r2SCAN+rVV10 run on Ir2AsO5 in No. 12 finished: D_calc = 9.25 g/cc, energy relative to the most stable decomposition products = 178 meV per atom, cohesive energy per atom = 4.94 eV per atom, DOS(EF) = 0.23 per eV per atom
DFT-r2SCAN run on Sr2ZrSe4 in No. 189 finished: D_calc = 5.00 g/cc, energy relative to the most stable decomposition products = 52 meV per atom, cohesive energy per atom = 4.75 eV per atom
DFT-r2SCAN run on La2TiAu4O2 in P21/m finished: D_calc = 11.08 g/cc, energy relative to the most stable decomposition products = 59 meV per atom, cohesive energy per atom = 5.27 eV per atom, DOS(EF) = 0.34 per eV per atom
DFT-r2SCAN run on TiTaMn3Co in No. 186, nonmagnetic calculation finished: D_calc = 10.07 g/cc, cohesive energy per atom = 4.53 eV per atom, DOS(EF) = 1.161 per eV per atom